According to r²SCAN+rVV10, the band of the C-H stretch of CH bonded to two C and Hf (mixed with the O-H stretch of hydrogen-bonded OH bonded to Si; 11 modes per cell) at the reacting site after the step O-Hf(C5H5)2Cl* + H2O → O-Hf(C5H5)2(OH)* + HCl (earlier: HfCp2Cl2 binds at O-H and loses Cl as HCl) on (101)-oriented alpha-cristobalite SiO2 with 4.9 Q3 Si-OH surface sites per nm² (A_cell = 1.6 nm²) (remark: the product may have lower forms) has an average bond length for the stretching mode of 1.081 Å and a longitudinal interatomic force constant (Cartesian IFC) of the bond of 33.7 eV/Å².
According to HSE, a cobalt-on-yttrium substitution (Co_Y) in cubic yttria [#206] (Y site with 6 O ligands, mean bond length 2.28 Å, net spin moment 3 μB when the charge is +1 and 4 μB when it is 0, metastable geometry at charge +1) (remark: the same atoms are lower as another defect; the host also self-traps holes; such energies were too low in their lab check) has a vertical photoionisation energy for hole release from charge state +1 of 1.91 eV.
According to TASK, a V_O defect in the vicinity of the interface between Al2O3 and the In-terminated (001) surface of InAs (1.1 Å into the amorphous Al2O3 from interface 2, the lower cation-terminated (001) face of InAs against Al2O3, at a site bonded to 2 Al + 1 In) (remark: one site in one model; shallow levels aren't counted; a lower structure may be missing) has a charge state with the lowest formation energy at every Fermi level in the InAs gap of 2 e.
According to RPBE//r²SCAN+rVV10, the etch step *In + *OH + HCl(g) → *In-Cl + H2O(g) (HCl turning OH into H2O, with its Cl going to In; once the site has reacted with 1 HCl) on bare a-InGaZnO4 (A = 1.16 nm² per surface cell) (remark: not checked against measurements; one patch of a glass that a learned potential made; other bonds change too; the path doesn't form the gaseous product; the reference surface relaxed to a lower form) has an ETS − E_products(ads) of 1.27 eV.
At the ωB97M-V//r²SCAN+rVV10 level, Ti(OiPr)4 adsorbed on fluorinated rutile TiO2(110), with 5.2 terminal F and 5.2 bridging F per nm² (intact molecule, surface coverage 0.65 nm^-2) (remark: not checked against measurements; partly dissociated, with a bond stretched by over 18%; depends on the slab's thickness; the surface is metastable, as it has a lower form; at best metastable, as a reacted form is lower in r2SCAN+rVV10) shows an adsorption energy, defined as E(adsorbate/surface) − E(surface) − E(free adsorbate) of -0.96 eV.
According to optB88-vdW on rev-vdW-DF2 geometries, an ordered monolayer of the carboxylic acid C8H8O2 (R-COOH → RCOO* + ½ H2, R = benzyl) on bare Rh(111) (4.6 molecules per nm², 2 per cell) (remark: not checked against measurements) has a reaction energy per molecule relative to the uncoated surface and gas-phase molecules (negative = favorable) of -1.41 eV.
At the r²SCAN level, an O atom (neighbours Ga at 1.85 Å (which has 4 O), Ga at 1.88 Å (4 O), Zn at 1.96 Å (4 O); 3.54 Å from the defect) at an O vacancy (charge 0; the missing O was bonded to 1 Ga and 3 Zn; nearest metals Zn at 1.2 Å, Ga at 1.4 Å, Zn at 3.0 Å, Zn at 3.2 Å and Ga at 3.2 Å) in amorphous phase of In-Ga-Zn-O with 1:3:2 cation stoichiometry (remark: not checked against measurements; a learned potential made the glass; includes a lasting rearrangement of the glass; with the core hole its sign may differ) shows an O 1s binding energy shift in the initial-state approximation, relative to the O mean in the pristine film of -0.12 eV and an initial-state O 1s core-level shift (CLS) from the same atom's binding energy in the pristine structure of -1.10 eV.
According to PBEsol on rescaled r²SCAN geometries, O bound to the Zr vacancy in zirconium disilicide (ZrSi2) [#63] (remark: not checked against measurements) has a common logarithm of the vacancy content per matrix atom that puts half of the O in O–vacancy complexes at 100 °C of -12.2, a common logarithm of the vacancy content per matrix atom that puts half of the O in O–vacancy complexes at 400 °C of -7.1 and a common logarithm of the vacancy content per matrix atom that puts half of the O in O–vacancy complexes at 800 °C of -4.8.
At the r²SCAN+rVV10 level, oxygen vacancy near the interface of (0001)-oriented GaN with Al2SiO5 (2.4 Å into the amorphous Al2SiO5 from interface 1, the Ga face, (0001), of GaN against Al2SiO5, total charge 0, reaction: Si-Si + H2 → Si-H + H-Si) (remark: one path at one site in one model; the reactants have a lower arrangement; not checked against measurements) shows an ETS − EIS of 0.51 eV and a reaction energy ΔEr (EFS − EIS) of -1.96 eV.
According to r²SCAN+rVV10, the reaction Si-H* + Ge(OEt)4 → Si-Ge(OEt)3* + EtOH (ligand exchange on a hydrogen-ended surface) on H/Si(100)-(2×1) with one H at each end of every dimer (lateral cell size 1.18 nm²) (remark: crowded by its periodic images) has a saddle-point distance R(H···O) of the bond formed in the reaction of 1.08 Å, a saddle-point distance R(Ge···Si) of the bond formed in the reaction of 3.29 Å, a TS bond length of the scissile Si-H bond of 2.04 Å and a TS bond length of the scissile Ge-O bond of 1.92 Å.
At the r²SCAN-D4/SMD//B3LYP-D4 level, the aqueous cleavage of the Si-Si bond of SiF3-Si(OH)3 (a cluster model of silicon) by OH⁻ (3 further explicit waters, etchant at 1 mol/L, associative path) (remark: this method missed its lab check; the change with temperature is unreliable) shows a log10 of the reaction rate per bond in 1/s from the Eyring equation at 80 °C with 1 M etchant of -1.2.
At the r²SCAN on HSE06 geometries level, a gold-on-hafnium substitution (Au_Hf) in HZO (HfZrO4) [#7] (polar orthorhombic phase, Hf and Zr in alternate (001) planes, charge 0, spin 1/2, about C1 symmetry, nucleus: O with 2 Zr at 2.06 to 2.13 Å and 1 Au at 2.20 Å, with the most spin) shows a ¹⁷O NQCC of -8.19 MHz and a spin-up minus spin-down electron count in the atom's Voronoi cell of 0.400 electrons.